Calculated properties

We ran vdW-DF2 on ordered Mg0.75Hg0.25S0.25Te0.75 in No. 25 (-0.5% uniaxial strain along [100]) and found that its mean electron effective mass is 0.16 electron masses. When Al4P2BiSb in No. 25 (-2.4% uniaxial strain along [010]) is calculated with MACE-MPA-0 (machine-learned potential), the energy relative to the unstrained cell is 3.100 meV/atom and the uniaxial stress, positive in tension is -1.608 GPa. We ran r²SCAN on ordered Ge0.5Si2.5N4 in No. 6 (-3% biaxial strain in the (010) plane) and found that its longest distance from Si to its first shell of neighbours is 1.741 Å and its strain normal to the (010) plane is 1.421 %. We ran MACE-MPA-0 (machine-learned potential) on MnFe4Ni5 in P2/m and found that its formation energy is 0.0 eV per atom. When MgCd2Zn3O6 in No. 146 is calculated with SevenNet-l3i5 (machine-learned potential), the lowest optical phonon at the zone centre (negative if imaginary) is 64.69 cm⁻¹. We ran PBEsol on TaC in P-6m2 (on the lattice of TaN) and found that its density of states within about 0.2 eV of the Fermi level is 0.714 states/eV per atom, its mean Fermi velocity is 4.190 10⁵ m/s, its shear modulus (Hill average) is 170.3 GPa, its Young's modulus (Hill average) is 446.5 GPa, its elastic constant C11 is 651.2 GPa and its elastic constant C12 is 280.3 GPa. In the lab, unstrained TaC (B1, Fm-3m) shows a shear modulus of 220 GPa (300 K). In the lab, unstrained TaC (Fm-3m) shows a Young's modulus of 560 GPa. When SnSi2Ge3 in P3m1 (at 1 GPa) is calculated with GFN1-xTB (tight binding), the volume is 24 Å³ per atom. When AlTaO4 in No. 12 (-1% biaxial strain in the (001) plane) is calculated with SevenNet-0 (machine-learned potential), the energy relative to the unstrained cell is 2.714 meV/atom and the mean in-plane stress, positive in tension is -3.656 GPa.